Calculated properties

CuMn2NbO6 in R3
functional: HSE12
directionally averaged hole effective mass (harmonic mean): 2.887 m0
Voigt–Reuss–Hill shear modulus: 46.85 GPa
VRH Young's modulus: 125.4 GPa
maximum site-projected spin moment: 4.415 μB
VRH Poisson's ratio: 0.338
aggregate compressional wave velocity V_P: 5.919 km s⁻¹

HfTi7N8O4 in Imm2
functional: r2SCAN
remark: doubtful
directionally averaged hole effective mass (harmonic mean): 0.640 m0

fcc argon, under 1.5 GPa
functional: LDA
remark: doubtful
directionally averaged hole effective mass (harmonic mean): 1.504 m0

indium gallium zinc oxide in R3m
functional: vdW-DF3-opt2
remark: doubtful
directionally averaged hole effective mass (harmonic mean): 1.024 m0

C10H10Cl6IN2P in C2/m
functional: rVV10
remark: doubtful
directionally averaged hole effective mass (harmonic mean): 1.759 m0

GaAlB2P4 in P3m1
functional: TASK
directionally averaged hole effective mass (harmonic mean): 0.378 m0

lead(II) carbonate in Pmmn, cell parameters taken from BaCO3
functional: PBEsol
remark: doubtful
directionally averaged hole effective mass (harmonic mean): 2.672 m0

ScGa2N3 in Amm2
functional: PBEsol
directionally averaged hole effective mass (harmonic mean): 0.263 m0

KTaSe2 in P63/mmc
functional: r2SCAN
directionally averaged hole effective mass (harmonic mean): 0.539 m0
Voigt–Reuss–Hill shear modulus: 43.63 GPa
VRH Young's modulus: 107.5 GPa
single-crystal elastic constant C11: 127.1 GPa
single-crystal elastic constant C12: 41.65 GPa

dry ice (carbon dioxide), under 1 GPa
functional: MS2
directionally averaged hole effective mass (harmonic mean): 4.468 m0

TiBr2I2 in Cmmm, +5.4% shear strain between [001] and [100]
functional: SCAN
directionally averaged hole effective mass (harmonic mean): 1.536 m0

C14H10Br2 in P21/c, at 1 GPa
functional: rVV10
directionally averaged hole effective mass (harmonic mean): 3.825 m0

Sn3P4 in P-43m, +1.6% (111) biaxial strain, out-of-plane dimension fixed
functional: mBJ
directionally averaged hole effective mass (harmonic mean): 0.365 m0
optical transition energy (median): 3.994 eV

MgZn6S6Se in R3m, under 0.5 GPa
functional: PBEsol
directionally averaged hole effective mass (harmonic mean): 0.417 m0

monoclinic magnesium wolframate, (001) plane strained biaxially by +1%
functional: PBEsol
remark: doubtful
directionally averaged hole effective mass (harmonic mean): 2.495 m0

Cu2HgSiSeS2Te in Cm, +1% [001] uniaxial strain
functional: PBEsol
remark: doubtful
directionally averaged hole effective mass (harmonic mean): 0.662 m0

BiScOS2 in P4/nmm
functional: r2SCAN
remark: doubtful
directionally averaged hole effective mass (harmonic mean): 1.328 m0

PbCd2S3 in P3m1
functional: N12
directionally averaged hole effective mass (harmonic mean): 1.610 m0

lithium hexafluorostannate in P321, (10-10) plane strained biaxially by -1%
functional: r²SCAN+D3(BJ)-ATM
remark: doubtful: the cell may not be fully relaxed
directionally averaged hole effective mass (harmonic mean): 8.920 m0

Ga4C2SSe in I-4, on the lattice of Al4C2SSe
functional: PBEsol
directionally averaged hole effective mass (harmonic mean): 0.294 m0
Voigt–Reuss–Hill shear modulus: 62.08 GPa
VRH Young's modulus: 162.2 GPa
single-crystal elastic constant C11: 197.6 GPa
single-crystal elastic constant C12: 107.1 GPa

Cd2Zn2Se3Te in C2, (001) plane strained biaxially by +1%
functional: PBEsol
directionally averaged hole effective mass (harmonic mean): 0.153 m0
strain energy E_s: 1.025 meV per atom
half-trace of the in-plane stress tensor (compression negative): 0.721 GPa

MgZn4STe4 in I-4m2, under uniaxial strain of +4.5% in the [110] direction, other dimensions fixed
functional: r2SCAN
directionally averaged hole effective mass (harmonic mean): 0.298 m0
strain energy E_s: 11.76 meV per atom
uniaxial normal stress (compression negative): 3.069 GPa

C16H16N2Te4 in P-1
functional: rVV10
remark: doubtful
directionally averaged hole effective mass (harmonic mean): 1.810 m0

InGa4P2As3 in Imm2
functional: r2SCAN
directionally averaged hole effective mass (harmonic mean): 0.160 m0

Ca4H6BrCl in C2/m, -1.5% [010] uniaxial strain
functional: AM05
directionally averaged hole effective mass (harmonic mean): 0.210 m0

Cd3Be2S5 in Imm2
functional: TASK
directionally averaged hole effective mass (harmonic mean): 0.570 m0

RbK4AgAs2 in R-3m
functional: HLE16
remark: doubtful
directionally averaged hole effective mass (harmonic mean): 1.595 m0

BeAu2SiTeSe3 in P1
functional: r2SCAN
directionally averaged hole effective mass (harmonic mean): 0.283 m0

LiTaIrAl in F-43m
functional: SCAN+rVV10
directionally averaged hole effective mass (harmonic mean): 0.266 m0

M-type lutetium orthotantalate
functional: SOGGA11
directionally averaged hole effective mass (harmonic mean): 2.033 m0

SnGeSe2 in Pmn21, +1% [100] uniaxial strain
functional: r2SCAN
directionally averaged hole effective mass (harmonic mean): 0.275 m0

Ba2SrUO6 in Fm-3m
functional: optB86b-vdW
remark: doubtful
directionally averaged hole effective mass (harmonic mean): 1.498 m0